Computed values

We ran r2SCAN with HSE06 band edges on V<sub>As</sub> in skutterudite IrAs<sub>3</sub> (remark: further charges may be stable) and found that its unpaired electron number in the q = -1 state is 2 and its unpaired electron number in the q = -2 state is 1.
When the (001) surface of SnIr2S5 (P2/m) (ending in S over Sn, from the bulk band edges) is calculated with r2SCAN+rVV10, the ionization potential is 6.4 eV.
We ran RPA+ on HSE06's orbitals on W migration by the interstitial mechanism in InGaAs2 (ordered zinc-blende, charge +2, unpaired electrons: 2) (remark: The search reached its limit of time before it had tried every likely hop, so a lower path is likelier than usual; If the spin changes on the way, to 4 unpaired electrons, the barrier in HSE06 could be as low as 0.90 eV; The program warned of gap_may_close) and found that its activation energy for migration in the (0 0 1) plane is 1.13 eV.
We ran r2SCAN with HSE06 band edges on Li on Cd's site in CdGeAsP (I212121) and found that its (-1/0) CTL above the VBM is 0.02 eV and its (-1/0) CTL below the CBM is 1.03 eV.
When a (100)-oriented BiCuPdS<sub>3</sub> surface (P2<sub>1</sub>2<sub>1</sub>2<sub>1</sub>) (Bi-terminated, with Cu, a half layer of S, Bi, 2 Pd, Cu and 6 S beneath, from the bulk band edges) is calculated with DFT-HSE06, the EA is 2.7 eV.
We ran r2SCAN+rVV10 with HSE06 band edges on As<sub>i</sub> in ScAsS<sub>3</sub> (Pnma) (remark: further charges may be stable) and found that its (+1/+3) CTL above the VBM is 1.20 eV and its (+1/+3) CTL below the CBM is 0.40 eV.
When a (110)-oriented surface of geversite (PtSb<sub>2</sub>) (terminated by a half layer of Sb, with PtSb beneath) is calculated with DFT-r2SCAN, the directionally averaged tensile surface stress is 0.1 N/m.
When O<sub>i</sub> in ordered Mg<sub>0.125</sub>Zn<sub>0.875</sub>O (P3m1) is calculated with r2SCAN with HSE06 band edges (remark: further charges may be stable), the ZPL (e⁻ capture at q = +1) is 2.02 eV, the lattice relaxation energy for electron capture by the +1 charge state is 0.33 eV, the mean phonon energy E<sub>ph</sub> for capture of an electron by the +1 charge state is 76 meV, the lower bound on the Huang–Rhys factor S for electron capture in charge state +1 is 4.3, the classical electron capture barrier ΔE<sub>b</sub> (initial charge +1) is 2.19 eV and the emission maximum assuming radiative electron capture by a center of charge +1 is 1.70 eV.
We ran DFT-r2SCAN on a Si<sub>Y</sub>-V<sub>Y</sub> pair in cubic Y<sub>2</sub>O<sub>3</sub> (Ia-3) (remark: the host may rearrange around Si_Y–v_Y(-4); Si_Y–v_Y(-4) may not be converged) and found that its metastable (-4/-3) CTL above the VBM is 4.34 eV.
We ran DFT-HSE06 on a (10-1)-oriented ordered Mg<sub>0.5</sub>Cd<sub>0.5</sub>Te surface (Pm) (terminated by a half layer of Cd, with Te beneath, from the bulk band edges) and found that its EA is 3.3 eV.
When H<sub>i</sub> in Mg<sub>2</sub>C<sub>3</sub> (C2/m) (in the growth limit that most favours this defect) is calculated with r2SCAN with HSE06 band edges, the formation energy in the +1 charge state with the Fermi level at the valence band maximum is 0.57 eV and the formation energy in the -1 charge state with the Fermi level at the valence band maximum is 3.85 eV.
When a (01-12)-oriented Cr<sub>2</sub>(SO<sub>4</sub>)<sub>3</sub> surface (R-3) (O-terminated, with O and O beneath) is calculated with r2SCAN+U, the surface energy per unit area is 0.6 J/m^2.
When Ge on P's site in zinc-blende InP (F-43m) is calculated with r2SCAN+rVV10 with HSE06 band edges (remark: further charges may be stable), the (-1/0) CTL above the VBM is 0.24 eV and the (-1/0) CTL below the CBM is 1.17 eV. Experimentally, InP (zincblende, F-43m) has a defect level above the valence band of 210 meV (for Ge, deep acceptor) and a defect level above the valence band of 210 meV (for Ge, acceptor).
When V<sub>Ba</sub> in Ba<sub>3</sub>Sr<sub>4</sub>O<sub>7</sub> (Immm) (Wyckoff position 4i (0, 0, 0.15)) is calculated with r2SCAN with HSE06 band edges (remark: further charges may be stable), the (-2/-1) CTL above the VBM is 0.87 eV and the (-2/-1) CTL below the CBM is 2.99 eV.
When a random substitutional alloy of (Sc<sub>x</sub>Al<sub>1−x</sub>)<sub>2</sub>O<sub>3</sub> (x = 0.9375) (Ia-3) is calculated with DFT-r2SCAN (remark: The cell didn't keep the structure that is given, since the atoms of one kind of site moved 0.12 Å together, so its values are those of a distorted form), the average volume per atom is 12 A^3/atom.
When C<sub>P</sub> in CdGaPS (R3m) is calculated with r2SCAN with HSE06 band edges, the (-1/0) CTL above the VBM is 0.06 eV and the (-1/0) CTL below the CBM is 2.07 eV.
We ran RPA+ on HSE06's orbitals on interstitial vanadium diffusion in zinc-blende ZnTe (q=0, unpaired electrons: 3) (remark: The search reached its limit of time before it had tried every likely hop, so a lower path is likelier than usual; In r2SCAN, at the highest saddle, a mostly filled level lies 0.31 eV above the host's conduction edge, so with that method's gap the defect may not hold this charge there; If the spin changes on the way, to 5 unpaired electrons, the barrier in r2SCAN could be as low as 0.73 eV; If the spin changes on the way, to 5 unpaired electrons, the barrier in HSE06 could be as low as 0.82 eV; this method missed its lab check) and found that its migration energy for three-dimensional diffusion is 1.00 eV.
When the (100) surface of Sc6Pd5Ge (Immm) (ending in Sc6Pd5Ge over Sc6Pd5Ge) is calculated with DFT-r2SCAN, the displacement of surface scandium atoms away from the middle of the slab is 0.01 Å, the displacement of surface palladium atoms away from the middle of the slab is -0.27 Å and the displacement of surface germanium atoms away from the middle of the slab is 0.22 Å.
When Pd migration by the interstitial mechanism in AlN (wurtzite, charge 0) is calculated with RPA+ on HSE06's orbitals (remark: this method missed its lab check), the activation energy for migration in the (0 0 1) plane is 1.18 eV.
When a (100)-oriented Mg<sub>2</sub>RuO<sub>4</sub> surface (P4<sub>1</sub>22) (terminated by a half layer of O, with 2 Mg beneath, from the bulk band edges) is calculated with DFT-r2SCAN, the EA is 3.1 eV.
We ran r2SCAN with HSE06 band edges on S<sub>i</sub> in zinc-blende BeS and found that its full width at half maximum of the emission band at 300 K for electron capture at charge +1 is 0.42 eV.
We ran DFT-r2SCAN on a (011)-oriented Pr<sub>3</sub>Mn<sub>4</sub>Sn<sub>4</sub> surface (Immm) (Pr-terminated, with Mn and Sn beneath) and found that its work function φ is 3.2 eV.
When a (010)-oriented Ba<sub>4</sub>YSbO<sub>8</sub> surface (Cmmm) (O-terminated, with Ba<sub>2</sub>O beneath) is calculated with DFT-r2SCAN, the displacement of surface oxygen atoms away from the middle of the slab is -0.02 Å.
When a pair of Bi_Gd and Gd_Bi antisite defects in GdBi<sub>2</sub>O<sub>4</sub>Cl (P4/mmm) (charge: 0) is calculated with DFT-r2SCAN, the E<sub>f</sub> (close antisite pair) is 1.17 eV.
When a (001)-oriented Ba<sub>2</sub>NiF<sub>6</sub> surface (I4/mmm) (F-terminated, with Ba beneath, from the bulk band edges) is calculated with DFT-HSE06, the ionization potential is 7.4 eV.
When a random substitutional alloy of Al<sub>2.5</sub>B<sub>1.5</sub>C<sub>3</sub> (R-3m) is calculated with DFT-HSE06 (remark: The cell didn't keep the structure that is given, since its atoms moved up to 1.0 Å from their sites, so its values are those of a distorted form), the calculated bandgap is 2.0 eV.
We ran DFT-HSE06 on a random substitutional alloy of AgGa<sub>x</sub>Rh<sub>1−x</sub>O<sub>2</sub> (x = 0.233) (R-3m) and found that its calculated band gap including spin-orbit coupling is 2.49 eV, its calculated minimum direct band gap is 2.87 eV and its calculated E<sub>g</sub> bowing factor is 0.66 eV.
When a (11-1)-oriented Cu(OH)F surface (P2<sub>1</sub>/c) (F-terminated, with Cu beneath) is calculated with r2SCAN+rVV10, the displacement of surface fluorine atoms away from the middle of the slab is -0.10 Å.
We ran DFT-r2SCAN on ZrNbO4 (I41md) and found that its ΔE<sub>f</sub> is -3.2 eV per atom.
We ran r2SCAN with HSE06 band edges on Ce<sub>Zn</sub> in cation-ordered wurtzite Zn<sub>3</sub>WN<sub>4</sub> (Wyckoff position 2a (0, 0.17, 0)) and found that its ZPL (e⁻ capture at q = +2) is 2.32 eV, its lattice relaxation energy for electron capture by the +2 charge state is 0.33 eV, its mean phonon energy E<sub>ph</sub> for capture of an electron by the +2 charge state is 74 meV, its lower bound on the Huang–Rhys factor S for electron capture in charge state +2 is 4.4, its classical electron capture barrier ΔE<sub>b</sub> (initial charge +2) is 3.03 eV and its emission maximum assuming radiative electron capture by a center of charge +2 is 1.99 eV.
When O<sub>N</sub> in SrSi<sub>6</sub>N<sub>8</sub> (Imm2) (Wyckoff 4c, x = 0.21, y = 0, z = 0.56, in the chemical potential limit that most favors the defect) is calculated with r2SCAN with HSE06 band edges, the formation energy in the +1 charge state with the Fermi level at the valence band maximum is -2.28 eV.
When Cl on Se's site in LaSe2 (P21/c) (site 4e at 0.13 0.74 0.13) is calculated with r2SCAN+rVV10 with HSE06 band edges (remark: further charges may be stable), the (0/+1) CTL above the VBM is 0.67 eV and the (0/+1) CTL below the CBM is 0.01 eV.